Calculated properties

crystal, space group, case, theory, calculated E_gap [eV]
NiC2N2Se2, C2/m, -, HSEsol, 2.1
Ga5N2P2As, Imm2, "(100) surface, 7.3 Å film", HISS, 1.5
LaPdAs, "P63/mmc, hexagonal", "(11-20) slab, t_film = 6.5 Å", PBEsol, 0.0
ordered Cd0.5Zn0.5Te, "Pmc21, orthorhombic", "(110) slab, t_film = 11.5 Å", HSE06, 2.2
BaRh2In, R-3m, -, HISS, 0.0
MnGeTe3, R-3, "sheet, 2 layers", HSE06, 0.0
Na4AgCl5, "R-3m, rhombohedral", "(11-20) slab, t_film = 5.9 Å", HSE06, 4.0
LaAuSn, "P63mc, hexagonal", -, PBEsol, 0.0
Cs3PSe3, "R3m, rhombohedral", -, HSE06, 2.9
Zr3Ti2TaN6, "C2/m, monoclinic", "(010) slab, t_film = 4.7 Å", HISS, 0.0
Zr2TiCu, "P4/mmm, tetragonal", "(110) slab, t_film = 10.8 Å", PBEsol+SOC, 0.0
ScAgSnS3, "Cmcm, orthorhombic", "(010) slab, t_film = 13.7 Å", r2SCAN, 1.1
Mg3RhCu2In3, -, "(10-10) surface slab, around 13 Å in thickness, indices relative to the ordered structure's axes", HSE06, 0.0
Cu2PSe4, "I-42m, tetragonal", "(101) slab, t_film = 9.7 Å", HSE06, 0.0
Ti6Bi2N, -, "(0001) film, about 14 Å thick (on the ordered crystal's own axes), with Sb for the outermost Bi", PBEsol, 0.0
Sr3SSe2, P-3m1, -, HSE06, 3.1